{"compound": "bcc Ba", "system": "ε_[111] = -2.4%, uniaxial", "method": "DFT-r2SCAN", "(ρλ)_ab [10⁻¹⁶ Ω m²]": 24.65, "ρλ figure of merit for c-axis transport [10⁻¹⁶ Ω m²]": 26.27, "E_strained − E_unstrained [meV atom⁻¹]": 2.518, "uniaxial normal stress (compression negative) [GPa]": -0.510}